Simulation summary

AgCuFeO4 (space group C2/m)
functional: r2SCAN+U
volume: 11.7 Å³ per atom

AlTeI (space group P21/c), (20-1) surface
functional: DFT-r2SCAN
surface energy: 0.09 J/m²

orthorhombic O<sub>4</sub>SiSr<sub>2</sub>
functional: diffusion Monte Carlo on cohesion (with LDA's fixed nodes)
cohesive energy by diffusion Monte Carlo: 6.028 eV per atom

spinel GeNi<sub>2</sub>O<sub>4</sub>
functional: PBEsol+DMFT at 600 K, paramagnetic
largest instantaneous local moment along one axis by DMFT: 1.91 μB
paramagnet's largest lasting local moment along one axis by DMFT: 1.88 μB
gap of the paramagnet by DMFT: 4.2 eV

MnO<sub>6</sub>Pb<sub>2</sub>Re (space group I4mm)
functional: r2SCAN+U
shear modulus: 33 GPa
Young's modulus: 87 GPa

(001)-oriented Br<sub>4</sub>MgNa<sub>2</sub> surface (space group Cmmm)
functional: DFT-r2SCAN
surface energy: 0.22 J/m²

Ge<sub>4</sub>P<sub>6</sub>Ra<sub>3</sub> (space group P2<sub>1</sub>/m)
functional: DFT-r2SCAN
volume: 26.8 Å³ per atom

Ag2BeSnS4 (space group I-42m)
functional: r2SCAN+rVV10
shear modulus: 21 GPa
Young's modulus: 57 GPa

Ca3Si4 (space group P63/m), (11-22) surface
functional: DFT-r2SCAN
surface energy: 1.02 J/m²

BeCaO<sub>2</sub> (space group P3<sub>1</sub>21)
functional: DFT-HSE06
calculated least direct gap: 7.08 eV

Sm2O2Se (space group P-3m1)
functional: DFT-r2SCAN
density: 7.34 g/cm³
energy above competing phases: -115 meV/atom

NaPb<sub>2</sub>Rh (space group Cmcm)
functional: DFT-r2SCAN
formation energy: -0.18 eV per atom

(10-11)-oriented O<sub>6</sub>SnTi<sub>2</sub> surface (space group P-31m)
functional: r2SCAN+U+rVV10
surface energy: 1.20 J/m²

In3AlP4 (space group I-42m)
functional: DFT-r2SCAN
magnetic moment: 0.00 μB per atom

P<sub>4</sub>Se<sub>5</sub> (space group Pna2<sub>1</sub>)
functional: r2SCAN+D4
shear modulus: 6 GPa
Young's modulus: 16 GPa

(11-24)-oriented InPd<sub>2</sub>Sr surface (space group P6<sub>3</sub>/mmc)
functional: DFT-r2SCAN
work function: 3.44 eV